First-principles data

beta-Ga2O3, substitutional Bi on the Ga site, on Ga bonded to 6 O at 2.00 Å on average, magnetization 0 μB per cell at charge +2 and 1 μB per cell at charge +1 by HSE06 hybrid DFT (remark: such barriers missed their lab check, and real ones can be far lower) -> Eb (Marcus), electron capture, q = +2 0.19 eV
monoclinic HfO2 (P21/c), Lu on Hf's site next to a vacancy of O, on the O site with 3 Hf neighbours at a mean 2.08 Å, net spin 0 μB at charge +1 and 1 μB at charge 0, in a metastable form at charge 0 by HSE06 hybrid DFT (remark: such barriers missed their lab check, and real ones can be far lower) -> Eb (Marcus), electron capture, q = +1 0.04 eV
α-Al2O3 (R-3c, rhombohedral), substitutional Sn on the Al site, overall spin moment 0 μB when the defect charge is +1, 1 μB when it is 0 by HSE06 hybrid DFT (remark: one charge is never the lowest (negative U); such barriers missed their lab check, and real ones can be far lower) -> Eb (Marcus), electron capture, q = +1 0.02 eV, nonradiative hole capture barrier in the Marcus approximation, charge state 0 before capture 2.43 eV
3C-SiC (F-43m, cubic), substitutional Co on the Si site, net spin moment: 1 μB for charge 0, 2 μB for charge -1, metastable defect configuration for charge -1 by r2SCAN meta-GGA (remark: the carrier changes its orbital on the way; such barriers missed their lab check, and real ones can be far lower) -> Eb (Marcus), electron capture, q = 0 0.00 eV, nonradiative hole capture barrier in the Marcus approximation, charge state -1 before capture 0.84 eV